diamond cubic Si (space group Fd-3m), C on Si's site next to interstitial Co, charge 0, C2v symmetry by HSE06 at r2SCAN's lattice (remark: further local modes may be missing) → mean distance from C to 4 Si neighbours (for the defect's C, 64-site cell, one k-point) 1.994 Å